formula; space group; system; theory; remark; substitution energy [eV]
Ba3Ti4O9; R-3m; Ba-site Na (12-fold site), substituted fraction x = 1/6; SevenNet-l3i5 (machine-learned potential); -; 1.21
VCr3; P4/mmm; vanadium-site Mo, substituted fraction x = 1/8; N12; doubtful: it includes the strain energy of another functional's geometry; 0.48
InGa5AsSb5; P3m1; Sb-site Se (site 1 of 5), substituted fraction x = 1/20; LDA; doubtful: it includes the strain energy of another functional's geometry; -0.19
LaSc3Zn4; P4/mmm; Sc-site Ta (site 2 of 3), substituted fraction x = 1/12; rev-vdW-DF2; doubtful: it includes the strain energy of another functional's geometry; 1.93
YPdGe2; C2/m; Pd-site Au, substituted fraction x = 1/8; r2SCAN+rVV10; doubtful: it includes the strain energy of another functional's geometry; 0.87
AlVO4; P2/c; Al-site Ge, substituted fraction x = 1/4; r2SCAN+D3(BJ)-ATM; -; 3.83
ilmenite-type ZnTiO3; R-3; Pb substituting for Ti, 1 in 8; WC; doubtful: it includes the strain energy of another functional's geometry; 7.40
MoAl4; Cm; Cu substituting for Mo (10-fold site), 1 in 6; MS-B86bl; doubtful: it includes the strain energy of another functional's geometry; 1.38
Sc5AgSe8; I-4m2; Sc-site Lu (4-fold site), substituted fraction x = 1/10; r2SCAN-L; doubtful: it includes the strain energy of another functional's geometry; -0.25
InGaAl2Sb4; Amm2; Ge substituting for Ga (site 2 of 2), 1 in 4; r2SCAN+SOC; doubtful: it includes the strain energy of another functional's geometry; 1.22
Mg3WPt12; P4/mmm; Mg-site Ca (site 1 of 2), substituted fraction x = 1/6; PET-MAD-S 1.6 (machine-learned potential); -; 0.16
In2Ga3P4Sb; Cm; C substituting for P (site 4 of 4), 1 in 12; r2SCAN+SOC; -; 3.00
Ti3SiO8; Pm; Ti-site Hf (site 3 of 3), substituted fraction x = 1/6; HSE06; -; -0.75
Y2BiO2; I4/mmm; Bi-site Hf, substituted fraction x = 1/5; AM05; doubtful: it includes the strain energy of another functional's geometry; 3.15
YInO3; P6_3cm; Y-site La (site 2 of 2), substituted fraction x = 1/6; r2SCAN; -; 0.49
Ba2Mg3Zn; R-3m; Cd substituting for Mg, 1 in 12; MACE-MPA-0 (machine-learned potential); -; -0.43
L10 CoPt; P4/mmm; Sc substituting for Pt, 1 in 16; PET-OMat-S (machine-learned potential); -; -1.04
La2Y2Lu2O9; P-3m1; Y-site Hf, substituted fraction x = 1/6; r2SCAN; -; 1.68
Zn2Al7; P-31m; Ni substituting for Zn, 1 in 6; rev-vdW-DF2; doubtful: it includes the strain energy of another functional's geometry; -0.87
La3AlO; Pm-3m; O-site N, substituted fraction x = 1/8; r2SCAN; -; 2.72
InGa7P6Sb2; Pm; Ge substituting for Sb (next to 3 Ga and 1 In), 1 in 4; r2SCAN; doubtful; 0.40
15R-SiC; -; Si-site Te (site 4 of 5), substituted fraction x = 1/35; AM05; doubtful: it includes the strain energy of another functional's geometry; 6.86
CdAs2; I4_122; As-site In, substituted fraction x = 1/16; r2SCAN+D4; doubtful: it includes the strain energy of another functional's geometry; 1.69
Cd3ZnS3Te; R3m; Se substituting for Te, 1 in 4; WC; doubtful: it includes the strain energy of another functional's geometry; -0.66
ordered GaTe0.125Se0.375S0.5; P1; Se-site P (site 2 of 3), substituted fraction x = 1/6; mBEEF; doubtful: it includes the strain energy of another functional's geometry; 1.69
BaCuBi; P63/mmc; Ge substituting for Bi, 1 in 8; optB88-vdW; -; 0.51
chalcopyrite CdGeAs2; I-42d; Cd-site Sc, substituted fraction x = 1/10; PBEsol; -; -0.64
β-Si3N4; -; Si-site Li, substituted fraction x = 1/18; SevenNet-l3i5 (machine-learned potential); -; 6.78
La4AuBr5; C2/m; Br-site Te (site 2 of 3), substituted fraction x = 1/15; HSE06; doubtful: it includes the strain energy of another functional's geometry; 0.21
Sc2Zr3N4; P-3m1; Bi substituting for Sc, 1 in 8; MS-PBEl; doubtful: it includes the strain energy of another functional's geometry; 7.45
Ti2WC2; R3m; Ti-site Hf (3-fold site), substituted fraction x = 1/14; r2SCAN; -; 0.24
In5AlP4Sb2; P3m1; Sb-site S (site 1 of 2), substituted fraction x = 1/6; r2SCAN+D3(BJ)-ATM; doubtful: it includes the strain energy of another functional's geometry; -0.80